We ran r2SCAN on tetragonal intermetallic Ti3NiGa2 (P4/mmm) and found that its average volume per atom is 15 Å^3/atom.
When tetragonal LaGdO2Te (I4mm) is calculated with r2SCAN, the shortest Gd–O distance is 2.29 Å, the shortest La–O distance is 2.37 Å and the shortest Gd–Te distance is 3.51 Å.
When tetragonal zirconium titanium gold nitride Zr2TiAuN (P4/mmm) is calculated with r2SCAN, the shear modulus μ is 90.1 GPa, the Young's modulus E is 231 GPa, the Poisson coefficient is 0.28, the ρ_calc is 8.93 g/cm3, the B is 173 GPa and the universal anisotropy index A^U is 0.27.
When orthorhombic barium copper arsenide BaCuAs2 (Fmm2) is calculated with r2SCAN, the small-sphere absorption in water over the 400–700 nm range is 13 μm²/μm³ and the small-sphere absorption in water over the 700–1350 nm range is 7.7 μm²/μm³.
We ran r2SCAN on orthorhombic intermetallic BaAgGa2Sn (Imm2) and found that its imaginary dielectric function ε2 (interband only) at 0.5 eV is 74, its imaginary dielectric function ε2 (interband only) at 0.75 eV is 39, its imaginary dielectric function ε2 (interband only) at 1 eV is 27, its imaginary dielectric function ε2 (interband only) at 1.25 eV is 17, its imaginary dielectric function ε2 (interband only) at 1.5 eV is 20 and its imaginary dielectric function ε2 (interband only) at 2 eV is 16.
When tetragonal calcium platinum silicide CaPt2Si2 (P4/nmm) is calculated with r2SCAN, the average volume per atom is 17 Å^3/atom.
We ran r2SCAN on Ti6Ga5Al (C2/m) and found that its 450 nm reflectance is 47 %, its 550 nm reflectance is 47 %, its 633 nm reflectance is 49 % and its 650 nm reflectance is 49 %.
When orthorhombic intermetallic Co3Pd2Ga8 (Cmmm) is calculated with r2SCAN, the shortest Co–Ga distance is 2.41 Å and the shortest Pd–Ga distance is 2.50 Å.